Calculations on Hg2SO4 (No. 13) with r²SCAN+D4 yield a chain binding energy of 236 meV/Å and an E_bind of chains excluding the dispersion term E_disp of 176 meV/Å.

With r²SCAN+rVV10, we obtain for WOCl4 (No. 79) a chain binding energy of 134 meV/Å.

Calculations on GeBrF (No. 19) with r²SCAN+rVV10 yield a chain binding energy of 211 meV/Å.

With r²SCAN+rVV10, we obtain for YBr3 (No. 194) a chain binding energy of 84 meV/Å and an E_bind of chains excluding the dispersion term E_disp of 16 meV/Å.

With r²SCAN+rVV10, we obtain for Bi2IBr (No. 12) a chain binding energy of 241 meV/Å and an E_bind of chains excluding the dispersion term E_disp of 73 meV/Å.